Simulation summary

With optB86b-vdW on r2SCAN geometries, we obtain for gallium impurity atoms dissolved in pentatitanium trisilicide (P6_3/mcm, #193) (chemical potentials bounded by the elemental phases or spontaneous vacancy formation, competing compounds not considered) (remark: the same calculation in r2SCAN missed its lab check; this route is in doubt) an activation energy for Ti-vacancy-mediated diffusion at equilibrium under Ti-rich conditions, referenced to the most stable site of 7.84 eV and an activation energy for Ti-vacancy-mediated diffusion at equilibrium under Si-rich conditions, referenced to the most stable site of 3.79 eV.